DFT results

A Pd dopant on a Pt site (Pd_Pt) (14-fold site) in Ni4Pt3Ge4 (#156) (1 in 9) was studied in MS-PBEl, where its DOS within ~0.4 eV of EF equals 0.450 states/eV per atom.
Within optPBE-vdW, LaB8 (P6/mmm) is found to have a DOS within ~0.4 eV of EF of 0.414 states/eV per atom.
A neutral P vacancy in AmP (Fm-3m) (32-atom cell) was studied in PBEsol, where its DOS within ~0.4 eV of EF equals 2.073 states/eV per atom, its spin polarisation near the Fermi level equals 97.08 %, its total magnetization of the cell equals 98.94 μB and its largest single-site spin moment (m_max) equals 5.871 μB.
Within BEEF-vdW, an Al dopant on a Si site (Al_Si) in diiron silicide (#164) (1 in 12) is found to have a DOS within ~0.4 eV of EF of 0.649 states/eV per atom, a spin polarisation near the Fermi level of 29.06 %, a total magnetization of the cell of 23.2 μB and a largest single-site spin moment (m_max) of 2.521 μB.
W4Ir4MnCo7 (Cm) (far pair) was studied in r2SCAN, where its DOS within ~0.4 eV of EF equals 0.593 states/eV per atom, its spin polarisation near the Fermi level equals -3.45 %, its total magnetization of the cell equals 18.09 μB, its largest single-site spin moment (m_max) equals 3.191 μB and its pair interaction energy (negative = attractive) equals 0.007 eV.
A Si dopant on a Ga site (Si_Ga) in Ga2MnSbO8 (#65) (1 in 4) was studied in r2SCAN+rVV10 (remark: doubtful: the average over energy may be far from the value at the Fermi level itself, and can even change the other way), where its DOS within ~0.4 eV of EF equals 0.192 states/eV per atom.
Sn2InPd8 (#71) was studied in r2SCAN, where its DOS within ~0.4 eV of EF equals 0.317 states/eV per atom.
Within rev-vdW-DF2, a neutral Sr-site vacancy (V_Sr) (14-fold site) in Ga8Sr3 (#2) (44-atom cell) is found to have a DOS within ~0.4 eV of EF of 0.420 states/eV per atom.
Within HSE12, a neutral Mo-site vacancy (V_Mo) (site 1 of 2) in ordered Ta0.5Nb0.5MoS4 (#25) (24-atom cell) is found to have a DOS within ~0.4 eV of EF of 0.475 states/eV per atom.
Within HSE06, a neutral In-site vacancy (V_In) (site 2 of 4) in In9Y2Ca (#123) (24-atom cell) (remark: doubtful) is found to have a DOS within ~0.4 eV of EF of 0.417 states/eV per atom.
Within r2SCAN, a neutral Ga-site vacancy (V_Ga) in GaAgSc2 (#123) (32-atom cell) is found to have a DOS within ~0.4 eV of EF of 0.736 states/eV per atom.
Within MGGAC, a neutral Sr-site vacancy (V_Sr) (next to 4 Cu and 10 Sn) in Sn7Cu2Sr3 (#10) (24-atom cell) is found to have a DOS within ~0.4 eV of EF of 0.397 states/eV per atom.
Within PBEsol, a Hf dopant on a Nb site (Hf_Nb) in Mo5Nb (#12) (1 in 6) is found to have a DOS within ~0.4 eV of EF of 0.590 states/eV per atom.
Within r2SCAN, a Mo dopant on a Ru site (Mo_Ru) in RuNiCaGe2 (#119) (1 in 5) is found to have a DOS within ~0.4 eV of EF of 0.418 states/eV per atom.
An I dopant on a S site (I_S) (site 5 of 10) in Mo2NbTa2S10 (#1) (1 in 20) was studied in SOGGA, where its DOS within ~0.4 eV of EF equals 0.399 states/eV per atom.
A Sb dopant on a Te site (Sb_Te) (site 2 of 2) in zirconium ditelluride (#186) (1 in 16) was studied in r2SCAN+D3(BJ) (remark: doubtful: the average over energy may be far from the value at the Fermi level itself, and can even change the other way), where its DOS within ~0.4 eV of EF equals 0.270 states/eV per atom.
P substituting for Se (site 3 of 3) in In6GaTe4Se3 (Cm) (1 in 9) was studied in PBEsol, where its DOS within ~0.4 eV of EF equals 0.398 states/eV per atom.
CaIrAl6 (P4/mmm) was studied in r2SCAN, where its DOS within ~0.4 eV of EF equals 0.347 states/eV per atom.
Within PBEsol, AuCuNiPt3Co2 (#2) is found to have a DOS within ~0.4 eV of EF of 0.937 states/eV per atom, a spin polarisation near the Fermi level of -51.90 %, a largest single-site spin moment (m_max) of 1.916 μB and a mixing enthalpy with respect to C2/m Co2Pt3NiCu2 and C2/m Co2Pt3NiAu2 of -1.159 meV per atom.
Within r2SCAN, a neutral Cu-site vacancy (V_Cu) in CuPtFe (#44) (27-atom cell) is found to have a DOS within ~0.4 eV of EF of 0.503 states/eV per atom, a spin polarisation near the Fermi level of -45.08 %, a total magnetization of the cell of 32.02 μB and a largest single-site spin moment (m_max) of 3.356 μB.
Within r2SCAN, a Li dopant on a Zn site (Li_Zn) in ZnRhHfSc (#99) (1 in 8) is found to have a DOS within ~0.4 eV of EF of 0.651 states/eV per atom.
Within rev-vdW-DF2, TiIrCuAl (F-43m) is found to have a DOS within ~0.4 eV of EF of 0.656 states/eV per atom.
Fe3S (#82) was studied in r2SCAN, where its DOS within ~0.4 eV of EF equals 0.703 states/eV per atom, its spin polarisation near the Fermi level equals -38.62 % and its largest single-site spin moment (m_max) equals 2.637 μB.
Within r2SCAN, a Mo dopant on a Ti site (Mo_Ti) in Ni3Sn-type InTi3 (1 in 18) is found to have a DOS within ~0.4 eV of EF of 1.108 states/eV per atom.
Hf substituting for Pu in PuRu2Si2 (I4/mmm) (1 in 5) was studied in HSE06, where its DOS within ~0.4 eV of EF equals 0.366 states/eV per atom, its spin polarisation near the Fermi level equals -4.93 %, its total magnetization of the cell equals 20.31 μB and its largest single-site spin moment (m_max) equals 4.812 μB.
Al11Co (#164) was studied in MS-PBEl, where its DOS within ~0.4 eV of EF equals 0.442 states/eV per atom, its spin polarisation near the Fermi level equals -11.60 % and its largest single-site spin moment (m_max) equals 0.856 μB.
Ti substituting for Ta (site 1 of 2) in Ta4Mo3 (R-3m) (1 in 16) was studied in PBEsol, where its DOS within ~0.4 eV of EF equals 0.823 states/eV per atom.
A Ni dopant on a Pt site (Ni_Pt) in InPt2MgBa (#119) (10% Ni) was studied in SOGGA, where its DOS within ~0.4 eV of EF equals 0.498 states/eV per atom.
Within r2SCAN, Pt substituting for Rh (next to 8 Al and 6 Ni) in RhNiAl2 (P4/mmm) (16.7% Pt) is found to have a DOS within ~0.4 eV of EF of 0.502 states/eV per atom.
Sc3AsS2 (#12) was studied in WC, where its DOS within ~0.4 eV of EF equals 0.456 states/eV per atom.
Within r2SCAN+SOC, an In dopant on an Al site (In_Al) in Al3Rh2Hf3 (#189) (1 in 9) is found to have a DOS within ~0.4 eV of EF of 0.448 states/eV per atom.
Within PBEsol, a neutral Al-site vacancy (V_Al) in L21 AlNi2Hf (32-atom cell) is found to have a DOS within ~0.4 eV of EF of 0.656 states/eV per atom.